DFT results

Crystal	Case	Functional	IAO partial charge of Ce [e]	IAO fragment charge of the CO₃ ligand [e]	Mean q_IAO per H₂O ligand [e]	Highest IAO charge on any H atom [e]	Integrated spin density on Ce
aqueous-phase [Ce(CO₃)(H₂O)₇]+	capped square antiprismatic, doublet, ligand bound by 2 O; ligand, in any protonation state: carbonate	ωB97M-V/SMD//B3LYP-D4 with no outer waters	1.42	-1.45	0.15	0.426	1.01